At the sX-LDA level, the (010) surface of IrPTe in Pmn21 (4.9 Å film) shows a theoretical bandgap of 0.00 eV.

According to MS-B86bl, scandium niobate in C2/m has a reciprocal of the direction-averaged inverse hole effective mass of 5.949 m₀.

According to vdW-DF3-opt2, a neutral Mg vacancy (12-fold site) in SrMg6Au4 in P-6m2 (33-atom cell, from the pure elements) (remark: doubtful: it includes the strain energy of another functional's geometry) has a defect formation energy of 1.21 eV.

At the PBEsol level, SnZn₃Sr₂Ge₄ in P-4m2 shows a density of states within about 0.4 eV of the Fermi energy of 0.233 states/eV per atom.

According to GAM, D03 CoFe₃ in Fm-3m has a density of states within about 0.4 eV of the Fermi energy of 0.528 states/eV per atom, a degree of spin polarisation around E_F of -46.68 %, a highest spin moment of any atom of 2.727 μB, a magnetocrystalline anisotropy K per atom (K > 0 for an easy axis) of 0.000 meV atom⁻¹, a magneto-crystalline anisotropy energy (MAE) per volume (positive values favour an easy axis) of 0.000 MJ/m³ and an orbital contribution to the magnetic moment of the most magnetic element of 0.053 μB.

According to rVV10, Pt₃SnS₈ in P-3m1 has a bulk elastic modulus of 48 GPa.

At the r2SCAN level, a slab cut parallel to the (110) plane of gadolinium chromate(V) (approximately 10 Å thick, with S on the outermost O sites) shows a density of states within about 0.2 eV of the Fermi energy of 0.498 states/eV per atom, a degree of spin polarisation around E_F of 100 % and a highest spin moment of any atom of 6.764 μB.

According to HSE06, the (10-10) surface of MgSc2N in P63/mmc (13.9 Å film) has a density of states within about 0.2 eV of the Fermi energy of 0.623 states/eV per atom.

According to r2SCAN, anti-Ruddlesden–Popper Ca₄As₂O has an electron effective mass of 0.30 m₀.

At the r2SCAN level, TmPtP in P-6m2 shows a density of states within about 0.2 eV of the Fermi energy of 2.037 states/eV per atom, an average v_F of 1.312 10⁵ m/s, a degree of spin polarisation around E_F of -80.88 % and a highest spin moment of any atom of 1.593 μB.

At the r²SCAN+D3(BJ)-ATM level, the (11-20) surface plane of InAg₃Mg₂ in P-3m1 (4.7-Å-thick slab) shows a vacuum work function of 4.01 eV.

According to PBEsol, Mn₄C in Pm-3m (remark: doubtful) has a mean atomic volume of 10.3 A^3/atom.